Computed values

Formula & Symmetry & Functional & Result & lab value \\
\hline
HfBr & R-3m, rhombohedral & r2SCAN+D4 & crystal density 8.73 g cm⁻³; decomposition energy ΔEd (compound minus competing phases) -106 meV per atom; DOS at EF 0.12 per eV per atom & - \\
rock-salt SrO & Fm-3m, cubic & r2SCAN+rVV10 & crystal density 5.07 g cm⁻³; decomposition energy ΔEd (compound minus competing phases) -847 meV per atom; energy of cohesion 5.44 eV atom⁻¹ & density = 5.05 g/cm³ (cubic), cohesive energy = 5.19 eV per atom \\
Li6Mg3Tl & P21/m, monoclinic & r2SCAN meta-GGA & crystal density 2.69 g cm⁻³; decomposition energy ΔEd (compound minus competing phases) 29 meV per atom; energy of cohesion 1.78 eV atom⁻¹; DOS at EF 0.35 per eV per atom & - \\
Ti4VGe3 & I4/mcm, tetragonal & r2SCAN meta-GGA & crystal density 6.20 g cm⁻³; decomposition energy ΔEd (compound minus competing phases) 20 meV per atom; energy of cohesion 5.08 eV atom⁻¹; DOS at EF 0.54 per eV per atom & - \\
Be2GeSiAs4 & I-4, tetragonal & r2SCAN meta-GGA & crystal density 4.48 g cm⁻³; decomposition energy ΔEd (compound minus competing phases) 0 meV per atom; energy of cohesion 3.71 eV atom⁻¹ & - \\
Cu5Au6In & P2/m, monoclinic & r2SCAN meta-GGA & crystal density 14.57 g cm⁻³; decomposition energy ΔEd (compound minus competing phases) 27 meV per atom; energy of cohesion 3.60 eV atom⁻¹; DOS at EF 0.29 per eV per atom & - \\
Pb4Bi & R-3m, rhombohedral & r2SCAN meta-GGA & crystal density 10.98 g cm⁻³; decomposition energy ΔEd (compound minus competing phases) 55 meV per atom; energy of cohesion 2.65 eV atom⁻¹; DOS at EF 0.53 per eV per atom & - \\
Gd2O2Te & I4/mmm & r2SCAN meta-GGA & crystal density 7.95 g cm⁻³; decomposition energy ΔEd (compound minus competing phases) -146 meV per atom; energy of cohesion 6.39 eV atom⁻¹ & - \\
ordered Mg0.75Zn0.25Te & I-42m, tetragonal & r2SCAN+rVV10 & crystal density 4.20 g cm⁻³; decomposition energy ΔEd (compound minus competing phases) 13 meV per atom; energy of cohesion 3.04 eV atom⁻¹ & - \\
Zr5Ge2Bi2 & Cmce, orthorhombic & r2SCAN+rVV10 & crystal density 8.59 g cm⁻³; decomposition energy ΔEd (compound minus competing phases) 2 meV per atom; energy of cohesion 5.54 eV atom⁻¹; DOS at EF 0.60 per eV per atom & - \\
ZnAl10O16 & R3m, rhombohedral & r2SCAN meta-GGA & crystal density 3.92 g cm⁻³; decomposition energy ΔEd (compound minus competing phases) 29 meV per atom; energy of cohesion 6.24 eV atom⁻¹ & - \\
CaHgZn2O4 & I-42m, tetragonal & r2SCAN meta-GGA & crystal density 6.30 g cm⁻³; decomposition energy ΔEd (compound minus competing phases) 170 meV per atom; energy of cohesion 3.70 eV atom⁻¹ & - \\